First-principles data

Ag substituting for Au in Au2In3 [P-3m1] (8.33% Ag) was studied in r2SCAN (remark: doubtful), where its D(E) averaged from about 0.4 eV below to about 0.4 eV above EF equals 0.371 states/eV per atom.
Within PET-OMAD-S+D3(BJ) (machine-learned potential), AlGa3Te2SSe [Cm] is found to have a ΔEf of -0.4 eV per atom.